DFT results

VC (Fm-3m), interstitial B, most stable site, B next to 4 C and 4 V; r2SCAN meta-GGA (remark: run without spin, though r2SCAN would give the crystal moments); minimum B-C distance: 1.69 angstrom; minimum B-V distance: 2.08 angstrom; distance from B to the nearest ideal C lattice site: 1.80 angstrom